Calculated properties

CaCePd2As2 [Pmma]; MACE-MPA-0 (machine-learned potential); total energy with respect to the P-3m1-ordered phase: 22.14 meV/atom
trigonal AuCuPd2Sn4 [#149]; rev-vdW-DF2 (remark: doubtful: it includes the strain energy of another functional's geometry); total energy with respect to the P-3m1-ordered phase: 11.18 meV/atom
trigonal ordered Al0.5Ga0.5N [#156]; PET-OMAD-S+D3(BJ) (machine-learned potential); total energy with respect to the P-3m1-ordered phase: 2.646 meV/atom
hexagonal FeMn [#187], P-6m2 order with 64% unlike pairs; HSE06 (remark: doubtful: it includes the strain energy of another functional's geometry); total energy with respect to the P-3m1-ordered phase: -1792 meV/atom
trigonal AuCuNi2Sn4 [#162]; HSE06 (remark: doubtful: it includes the strain energy of another functional's geometry); total energy with respect to the P-3m1-ordered phase: 9.186 meV/atom
orthorhombic LiScTe2 [#44]; PBEsol; total energy with respect to the P-3m1-ordered phase: 39.18 meV/atom
ZrSi3S8 [P2/m]; HISS (remark: doubtful: it includes the strain energy of another functional's geometry); total energy with respect to the P-3m1-ordered phase: -18.75 meV/atom
cubic ordered RuSi0.5Ge0.5 [#225]; WC (remark: doubtful: it includes the strain energy of another functional's geometry); total energy with respect to the P-3m1-ordered phase: 12.69 meV/atom
trigonal CSnTaZr [#156], P3m1 order with 33% unlike pairs; vdW-DF3-opt1 (remark: doubtful: it includes the strain energy of another functional's geometry); total energy with respect to the P-3m1-ordered phase: -0.210 meV/atom
monoclinic C2TaZr3 [#12]; HSE06 (remark: doubtful: it includes the strain energy of another functional's geometry); total energy with respect to the P-3m1-ordered phase: -14.26 meV/atom
hexagonal ordered Hf0.25Zr0.75P [#187], P-6m2 order with 20% unlike pairs; PET-OMat-S (machine-learned potential); total energy with respect to the P-3m1-ordered phase: -0.761 meV/atom